As2 Ge2 Te5 (P-3m1, #164) by HSE => theoretical Eg (direct) 0.610 eV
Hf1 O3 Zn1 (R3c, #161), keeping the ZnGeO3 lattice by GGA-PBEsol (remark: without LO-TO splitting) => highest-frequency Γ mode without LO–TO splitting 862 cm^-1
CsScS2 (R-3m) by vdW-DF => atomic volume 27.0 Å^3/atom
Ca3 O8 Zn5 (P3m1, #156) by SOGGA => hole effective mass (harmonic mean over directions) 1.158 m0